Computed values

V2CS (R-3m)
functional: r²SCAN
average net Bader charge per V atom: 1.45 e
average net Bader charge per C atom: -1.79 e
average net Bader charge per S atom: -1.11 e

Al2Au3CuZr2 (P3m1)
functional: r²SCAN
interband contribution to ε_2 at 0.5 eV: 39
interband contribution to ε_2 at 0.75 eV: 18
interband contribution to ε_2 at 1 eV: 18
interband contribution to ε_2 at 1.25 eV: 23
interband contribution to ε_2 at 1.5 eV: 23
interband contribution to ε_2 at 2 eV: 21

NbIBr3Cl (P-1)
functional: r2SCAN+rVV10
average net Bader charge per Nb atom: 2.11 e
average net Bader charge per I atom: -0.24 e
average net Bader charge per Br atom: -0.45 e
average net Bader charge per Cl atom: -0.52 e

Mo2Ta5 (C2/m)
functional: r²SCAN
ρλ along the worst axis: 11.0 ×10⁻¹⁶ Ω m²

Pd5SbTe (P4/mmm)
functional: r²SCAN
shear modulus G: 24.0 GPa
Young's modulus: 67.9 GPa
Poisson's ratio: 0.41
density ρ: 10.4 g/cm^3
bulk modulus of elasticity: 131 GPa
elastic anisotropy index Aᵁ: 5.1

Ti2FeKO6 (C2/c)
functional: r2SCAN+U
nearest-neighbour bond length d(Ti–O): 1.80 angstrom
nearest-neighbour bond length d(Fe–O): 1.86 angstrom
nearest-neighbour bond length d(K–O): 2.71 angstrom

TlEuMo2O8 (P4/nnc)
functional: r²SCAN
μ_0M_s: 0.38 T

ThNi2P2 (P4/nmm)
functional: r²SCAN
mean Bader atomic volume of thorium: 19.7 Å^3
mean Bader atomic volume of nickel: 11.6 Å^3
mean Bader atomic volume of phosphorus: 16.3 Å^3